monoclinic InGaZnO4 [P2/m, no. 10], Os at the Ga position (OsGa), Ga and Zn ordered in rows, charge +3, spin 1, about Cs symmetry, nucleus: Zn with 4 O at 1.91 to 2.10 Å, 3.32 Å from the atom with the most spin, mean of 2 alike by HSE06 hybrid DFT (remark: the isotropic part lacks core polarization) -> isotropic hyperfine coupling constant of ⁶⁷Zn 2.52 MHz, axial hyperfine parameter b(⁶⁷Zn) (where A∥ = a + 2b) 0.30 MHz
ZnO, F at the O position complexed with N at the O position (FO–NO), charge +1, spin 1/2, about Cs symmetry, nucleus: Zn with 1 N at 1.91 Å and 2 O at 1.92 Å, 1.91 Å from the atom with the most spin by PBEsol on HSE06 geometries (remark: the isotropic part lacks core polarization) -> isotropic hyperfine coupling constant of ⁶⁷Zn -23.8 MHz, axial hyperfine parameter b(⁶⁷Zn) (where A∥ = a + 2b) -3.64 MHz